First-principles data

crystal, symmetry, method, "abs. cross section per particle volume (small sphere in water, 400–700 nm) [μm²/μm³]", "abs. cross section per particle volume (small sphere in water, 700–1350 nm) [μm²/μm³]"
rock-salt TiC, -, r2SCAN, 12, 5.7
Sc₂ZnAl₃, Pmm2, r2SCAN, 15, 5.1
Sr₂PdIn₈, P4/mmm, r2SCAN, 14, 2.7
Y2RuGa8, P4/mmm, r2SCAN, 12, 4.0
Mg₃IrPt₂, Cmmm, r2SCAN, 20, 3.9
V5WRu4, P4/mmm, r2SCAN, 7.6, 3.6
AgCu₅S₄, Pmmn, r2SCAN, 8.6, 19
ZrRh₂Ir, P4/mmm, r2SCAN, 11, 3.5
BiCuSnS₄, Imma, r2SCAN, 5.3, 3.3
TaSe5, Cmcm, r²SCAN+rVV10, 19, 5.9
Hf4VBi2, I4/mcm, r2SCAN, 11, 3.4
Ba₃Ga₂Al₃, Cmcm, r2SCAN, 14, 6.3
Y₆ZnTe₃S₂, C2/m, r²SCAN+rVV10, 21, 11
CrFe2Co, P4/mmm, r2SCAN, 9.0, 2.5
LaPtGeO, P4/nmm, r2SCAN, 16, 12
HfZr₃, Pmm2, r2SCAN, 11, 3.8
Na4Si23, Pm-3n, r2SCAN, 4.3, 12
Ca₂SiN₂, Cmce, r2SCAN, 4.3, 13
CaZnIn₅, P4/mmm, r2SCAN, 12, 2.3
Ca₂Rh₄InSb₃, P4̄m2, r2SCAN, 27, 6.0
LaYAlSi, Amm2, r2SCAN, 13, 5.7
La₂Pd₄Pt₂P, I4/mmm, r2SCAN, 15, 6.8
Ni3CuGa2, P-3m1, r2SCAN, 26, 6.9
Ca₂PtAlO₆, P2₁/c, r2SCAN, 3.1, 7.1
VRh₆Ir₂, C2/m, r2SCAN, 6.6, 1.8
ZrTiRh₄Zn₂, P4/mmm, r2SCAN, 11, 4.4
La₂Rh₃GaSi₄, P4̄m2, r2SCAN, 18, 6.5
Mg₃Au₅, Cmmm, r2SCAN, 17, 2.4
WIr2, Pnma, r2SCAN, 6.3, 3.0
Dy₇Ir₂Te₂, Imm2, r2SCAN, 18, 6.4
La₂SbS₅, Pbam, r2SCAN, 7.4, 2.3
Mg₄Zn₃, P6₃/m, r2SCAN, 5.4, 1.7